{"formula": "bare m-HfO2(001) surface", "case": "surface Hf atom (bonded to 6 O, and to O of the adsorbate; 1.2 Å below the adsorbate-free surface's top heavy atom) beside adsorbed atomic O, coverage 0.95 per nm²", "xc": "r2SCAN ΔSCF on r2SCAN+rVV10 geometries", "remark": "its lab check passed, but had no case like this; the surface is metastable, as it has a lower form; less sure for a transition metal in a compound", "ΔBE(Hf 4f7/2) vs. the substrate peak [eV]": -0.02, "initial-state component of the Hf 4f7/2 binding energy shift with respect to the substrate line [eV]": -0.21, "screening component of the substrate-referenced hafnium 4f7/2 binding-energy shift [eV]": 0.19}